Simulation summary

Calculations on NO adsorbed on the Rh(211) surface with detailed balance with unit sticking on optB88-vdW//rev-vdW-DF2 (remark: the same calculation in rev-vdW-DF2 missed its lab check on binding energies) yield a common logarithm of the desorption rate coefficient k_des in s⁻¹ at 200 °C of -13.2, a common logarithm of the desorption rate coefficient k_des in s⁻¹ at 300 °C of -8.1 and a common logarithm of the desorption rate coefficient k_des in s⁻¹ at 400 °C of -4.5.

Calculations on the reaction SiH4(g) → SiH3* + H* (dissociative adsorption) at the two atoms of one dimer (bare Ge and bare Ge) on otherwise H-covered Si(001)-2×1 (2.36 nm² cell) with ωB97M-V//r²SCAN+rVV10 (remark: r2SCAN+rVV10 missed its lab check on barriers) yield an activation barrier relative to the adsorbed state of 0.69 eV, a transition-state energy relative to the separated reactants of 0.31 eV, a ΔE‡_rev of 2.24 eV and an overall barrier height, largest energy difference between any state and a later, higher one of 0.69 eV.

With optB88-vdW//rev-vdW-DF2, we obtain for the reaction TaH* → Ta* + H* on N-terminated ε-TaN(10-11) (remark: this method puts whole depositions too far uphill) a reaction energy relative to isolated adsorbed species, without coadsorbate interactions of 0.17 eV.

Calculations on a defect pair of an O vacancy defect and an As substitutional on Si in low quartz (SiO2) (net spin 1 μB at charge +2 and 0 μB at charge +1, in a metastable form at charge +1) with HSE06 hybrid DFT (remark: it has rearranged away from the named sites; an unsure charge correction; such barriers missed their lab check, and real ones can be far lower) yield a classical hole capture barrier at charge +1 from the configuration coordinate diagram of 0.00 eV and a non-radiative hole-capture barrier by Marcus theory, starting from charge state +1 of 0.01 eV.

Calculations on an inhibitor layer of pyridine (bound by pyridine → C5H4N* + H*) on a-MoO3 with 4.1 OH/nm² (Mo native oxide model) (1.46 nm² cell) with r²SCAN+rVV10 (remark: this method missed its lab check on layers' densities and losses; its electronic state is in doubt; one patch of a glass that a learned potential made; sensitive to the site; some protons have moved; this layer may not form) yield a coverage-dependent reaction energy per added molecule (0 to 0.7 molecules per nm²) of -1.85 eV and a coverage-dependent reaction energy per added molecule (0.7 to 1.4 molecules per nm²) of -1.34 eV.

Calculations on the transition state of the gas-phase oxygen transfer Co(CO)3 + N2O → CoO(CO)3 + N2 (doublet path, step 1 of 2) with ωB97X-D3(BJ) (remark: spin-contaminated) yield a scissile N–O bond distance of 1.33 Å, a N–O Mayer BO (bond cleaved in the reaction) of 1.15, a cobalt–oxygen distance for the bond that the reaction forms of 2.03 Å and a MBO(Co–O) for the bond formed during the reaction of 0.49.

With RPBE, we obtain for Cu(111) surface alloy with 25 at.% Ru in the outermost layer (remark: the slab's magnetism may be an artefact; the added element's arrangement is assumed) a vacuum work function of 4.72 eV.

Calculations on an As vacancy defect in zinc-blende GaAs (charge +2, spin 1/2, about C3v symmetry, nucleus: Ga with 3 As at 2.41 to 2.42 Å, with the most spin, mean of 3 alike) with r²SCAN on HSE06 geometries (remark: this charge is never the stable one; the isotropic part lacks core polarization; in a test radical the isotropic part was over 25% off the all-electron value) yield an isotropic hyperfine parameter a(⁶⁹Ga) of 110 MHz and a dipolar hyperfine coupling T(⁶⁹Ga) (A∥ = A_iso + 2T) of 33.7 MHz.

With PBEsol (partly with r²SCAN force constants) + T-matrix and Boltzmann transport, we obtain for Cu at a substitutional site in diamond-cubic Ge [#227] (charge -3, no free-carrier scattering, 1e20 defects/cm³) (remark: the same calculation in r2SCAN missed its lab check on dopants that give free carriers; from a small supercell, whose images affect the defect strongly; the host's gap nearly or wholly closes in this functional; sensitive to a small gap between the defect's levels) a lattice thermal conductivity at 300 K with defect scattering from the mass difference only of 49.7 W m⁻¹ K⁻¹ and a lattice thermal conductivity at 300 K with defect scattering from force-constant changes only of 31.4 W m⁻¹ K⁻¹.

Calculations on boron at the symmetric [001] tilt boundary Σ13 (510) of bcc molybdenum (interstitial, 3.95 solute atoms per nm²) with PBEsol + Landauer transport (remark: the same calculation in r2SCAN missed its lab check on pure metals' clean boundaries; may not be converged) yield a ΔRA relative to the clean boundary of 0.093 fΩ m², an area-specific resistance of 0.653 fΩ m², a mean electron reflection probability of 45.4 % and an areal Landauer conductance of 0.6949 ×10¹⁵ S/m².

With PBE0-D3(BJ)//ωB97X-D3(BJ), we obtain for the gas-phase dissociative electron attachment e⁻ + SnH3Ph → SnH3 + Ph⁻ (remark: not checked against measurements) a thermochemical threshold at 0 K of 2.27 eV.

With ωB97M-V//ωB97X-D3(BJ), we obtain for gaseous Fe(C2H4)(CO)3⁻ (anion of: tricarbonyl(ethylene)iron) a spin multiplicity of the ground state of 2.

With TASK, we obtain for CaNi2Si2 [#139] (remark: not checked against measurements) a (ρ₀λ)_a, constant mean free path of 8.72 ×10⁻¹⁶ Ω m², a ρ₀λ product along c (constant mean free path approximation) of 11.5 ×10⁻¹⁶ Ω m² and a direction-averaged ρ₀λ product (constant mean free path approximation) of 9.49 ×10⁻¹⁶ Ω m².

Calculations on a Ga substitutional on Si in 3C-SiC (in its lowest form at each charge) with DD-r²SCAN (remark: not checked against measurements) yield a relaxation volume in charge state 0 of 4.4 Å³, a biaxial strain coefficient of the formation energy, (001) plane, tensile strain positive, charge state q = 0 of -87 meV/%, a strain derivative of the defect formation energy for uniaxial stress along [110] (tensile strain positive), charge state 0, minimum over defect orientations of -67 meV/% and a rate of change of the formation energy with uniaxial-stress tensile strain along [110], q = 0, highest value over orientations of -25 meV/%.

Calculations on the initial uptake of (cyclopentadienyl)tris(dimethylamido)hafnium after the inhibitor thiophene (100 Pa; a full layer wherever it stays) on bare tungsten(110) versus amorphous SiO2, OH coverage 4.1 nm⁻² (precursor at 10 Pa) with transition-state theory on r²SCAN+rVV10 (no better than guessing on published processes) (remark: this method missed its lab check on sticking probabilities; first steps on ideal surfaces, not a film's selectivity; one patch of a glass that a learned potential made; the slab has a lower form; this approach missed its lab check on selectivity; uptake on W(110) is rough) yield a log10 of the ratio of the uptake rate on W(110) to that on SiO2 at 150 °C of -11.9, a log10 of the ratio of the uptake rate on W(110) to that on SiO2 at 250 °C of -11.7 and a log10 of the ratio of the uptake rate on W(110) to that on SiO2 at 350 °C of -11.6.

With HSE06 ΔSCF on r²SCAN geometries, we obtain for a F substitutional on S in 2H-MoS2 [#194] (2H polytype, at the measured lattice, charge -1, atom: Mo with 1 F at 2.16 Å and 5 S at 2.39 to 2.41 Å, 2.2 Å from the defect) (remark: such values missed their lab check, which had only other elements) a Mo 3d core-level shift relative to the perfect crystal of -0.32 eV.